Computed values

Formula & Space group & Case & Theory & Computed band-gap energy [eV] \\
\hline
Sr$_2$Zn$_3$CdO$_6$ & C2, No. 5 & at the lattice parameters of Ba$_2$Zn$_3$CdO$_6$ & HSE06 & 2.26 \\
CdHgZn$_2$Te$_4$ & R3m, No. 160 & - & B1WC & 1.01 \\